Computed values

[r2SCAN] NaLiTe (sodium lithium telluride) in P-62m, No. 189, As on the Te site (next to 6 Li and 3 Na), 1 in 9: net μ_spin per cell = 0.998 μ_B, max. atomic spin moment m_s = 0.372 μ_B
[PBEsol] TiFeCuAl in F-43m, (110) surface, 12.4 Å film: DOS near E_F (about ±0.2 eV) = 0.849 states/eV per atom
[PBEsol] InSnBr₃ (indium tin bromide) in R3c, No. 161, Mn on the In site, 1 in 6: energy of substitution = 1.61 eV
[r2SCAN+D3(BJ)] Al2S2ClBr in Cm, Se substituting for S (site 2 of 2), 1 in 12: lattice parameter a = 13.93 Å, unit-cell edge length b = 3.683 Å, cell parameter along the c axis = 6.613 Å, average of the 3 shortest interatomic distances from the doping site = 2.420 Å, change in average atomic volume = 0.817 %
[MACE-MPA-0 (machine-learned potential)] TaNbCN in P3m1: Hill shear modulus = 107.2 GPa, VRH-averaged elastic modulus E = 286.1 GPa, c11 = 481.1 GPa, c12 = 205.7 GPa, c13 = 162.1 GPa, c33 = 571.7 GPa
[SevenNet-0 (machine-learned potential)] Sc₂Rh₄Pt₂B (scandium rhodium platinum boride) in I4/mmm, No. 139: formation energy per atom = -0.86 eV atom⁻¹
[vdW-DF-cx] TaVMo₈Si₆ (tantalum vanadium molybdenum silicide) in C2, No. 5, neutral Si monovacancy (next to 8 Mo, 1 Ta and 1 V), 32-atom cell, from the pure elements (remark: doubtful: it includes the strain energy of another functional's geometry): formation energy E_f = 3.48 eV
[HSEsol] La-Ru-In compound La₃RuIn in P6₃/mmc, No. 194: calculated band gap = 0.00 eV
[r2SCAN] D019 GaMn₃ in P6₃/mmc, No. 194, Co on the Ga site, 1 in 6 (remark: not the ground state): DOS near E_F (about ±0.4 eV) = 0.670 states/eV per atom, DOS spin polarization near E_F = -46.34 %, net μ_spin per cell = 67.88 μ_B, max. atomic spin moment m_s = 3.819 μ_B
[HISS+SOC] BaSn₂O₃ (barium tin oxide) in C2/c, No. 15, (110) surface plane, 10.0 Å film: conduction band minimum below the vacuum level = 2.54 eV
[PBEsol] CuHgO₂ (copper mercury oxide) in C2/m, No. 12, (010) surface plane, 9.0 Å film: conduction band minimum below the vacuum level = 4.68 eV
[SG4] HfZr₂NbN₄ (hafnium zirconium niobium nitride) in P4/mmm, No. 123, (110) surface plane, 11.2 Å film (remark: doubtful: it includes the strain energy of another functional's geometry): E_surf = 1.62 J/m2
[r2SCAN+rVV10] PbSnS₂ (lead tin sulfide) in P2₁/c, No. 14, two-dimensional crystal, 1 layer: formation energy per atom = -0.52 eV atom⁻¹
[r2SCAN] Sc₄Ru₇Ge₆ (scandium ruthenium germanide) in Im-3m, No. 229, Si on the Ge site, 1 in 12: energy of substitution = -0.40 eV
[HSE06] MgSc₂SnN₄ (magnesium scandium tin nitride) in Pmm2, No. 25, neutral N monovacancy (next to 2 Mg, 2 Sc and 1 Sn), 32-atom cell, from the pure elements (remark: doubtful: it includes the strain energy of another functional's geometry): formation energy E_f = 2.23 eV
[HSE06] ScAgSnS₄ (scandium silver tin sulfide) in Imma, No. 74: hole effective mass (harmonic mean over directions) = 0.591 mₑ
[vdW-DF3-opt2] Bi₃Se₃O in P6₃/m, No. 176, neutral Se monovacancy, 28-atom cell, from the pure elements (remark: doubtful: it includes the strain energy of another functional's geometry): formation energy E_f = 1.53 eV
[LDA] ScSeS in C2/m, No. 12: DOS near E_F (about ±0.2 eV) = 0.075 states/eV per atom
[HSE06] RbLaSe2 in R-3m, (11-20) surface, 13.2 Å film: mean NN distance = 3.052 Å, distance between the top and bottom atomic planes of the slab = 11.42 Å, closest atom–atom distance = 2.861 Å
[PBEsol] ScYCS in P6₃mc, No. 186: bulk modulus K = 122 GPa
[HISS] Nb4Mo in I4/m, (101) surface, 8.8 Å film: DOS near E_F (about ±0.2 eV) = 0.748 states/eV per atom
[PBEsol] Mn-Fe-Ni compound MnFeNi₆ in P4/mmm, No. 123, Pd on the Ni site (next to 2 Fe, 2 Mn and 8 Ni), 1 in 24: DOS near E_F (about ±0.4 eV) = 0.857 states/eV per atom, DOS spin polarization near E_F = -16.80 %, net μ_spin per cell = 38.86 μ_B, max. atomic spin moment m_s = 3.263 μ_B
[r2SCAN] V-Pd compound V₇Pd in Im-3m, No. 229 (remark: doubtful: the average over energy may be far from the value at the Fermi level itself, and can even change the other way): DOS near E_F (about ±0.4 eV) = 1.239 states/eV per atom
[HSE12s] SrTaF7 in P21/m, (010) surface, 10.8 Å film: IP = 11.40 eV
[r2SCAN+D3(BJ)+SOC] MoSSe in R3m, No. 160, two-dimensional crystal, 2 layers: calculated E_g^dir = 1.521 eV
[PET-MAD-S 1.6 (machine-learned potential)] CuSc₅Se₆S₂ in R3m, No. 160: formation energy per atom = -1.80 eV atom⁻¹
[HSE06] Nb-Cr compound Nb₃Cr in C2/m, No. 12: calculated band gap = 0.00 eV
[r2SCAN] A15 AuZr₃, Cu on the Au site, 1 in 8: energy of substitution = 1.67 eV
[r2SCAN] magnesium aluminium oxide spinel, In on the Mg site, 1 in 8: net μ_spin per cell = 1 μ_B, max. atomic spin moment m_s = 0.152 μ_B
[HSE06] ZnSe in P42/mnm: calculated E_g^dir = 2.560 eV [experiment: ZnSe (F-43m): band gap = 2.58 eV (298 K, direct)]
[PET-MAD-S 1.6 (machine-learned potential)] ZrInSb2 in Amm2, Y substituting for Zr, 1 in 6: energy of substitution = -0.90 eV
[AM05] Co-Zn-Ga compound Co₂Zn₂Ga in P4/mbm, No. 127, (100) surface plane, 8.8 Å film: total magnetic moment per atom = 0.19 μB per atom